DFT results

1. Y4MgZnS8 (F-43m), uniaxial strain ∥ [111]: +1.5%: PBEsol strain energy E_s 1.302 meV/atom, uniaxial stress (tension positive) 1.228 GPa
2. MgZnO2 (R-3m), biaxially strained by +2% in the (0001) plane, cell otherwise fixed: PET-OMat-S (machine-learned potential) strain energy E_s 8.958 meV/atom, average in-plane stress (tensile positive) 6.984 GPa
3. Zr2N2O (P1), uniaxial strain ∥ [001]: -4.5%: PBE strain energy E_s 16.48 meV/atom, uniaxial stress (tension positive) -8.690 GPa
4. RhPt2Pd2Au3 (P2/m), -3% biaxial strain in the (001) plane: PBE strain energy E_s 26.93 meV/atom, average in-plane stress (tensile positive) -9.518 GPa
5. CoCu3 (R-3m), (11-20)-plane biaxial strain: -1.5%: MACE-MPA-0 (machine-learned potential) strain energy E_s 4.260 meV/atom, average in-plane stress (tensile positive) -3.958 GPa
6. CdZn3S2Se2 (R3m), (11-20)-plane biaxial strain: +1.2%: r²SCAN strain energy E_s 2.432 meV/atom, average in-plane stress (tensile positive) 1.432 GPa
7. niobium phosphide (I4_1md), (001)-plane biaxial strain: +1%: MS2 strain energy E_s 3.477 meV/atom, average in-plane stress (tensile positive) 3.669 GPa
8. PtPdSe2S2, 2D sheet, uniaxial strain ε_xx = +0.5%, x ∥ shortest lattice vector: MACE-MPA-0 (machine-learned potential) strain energy E_s 0.254 meV/atom, uniaxial stress as force per unit width (positive for tension) 0.298 N/m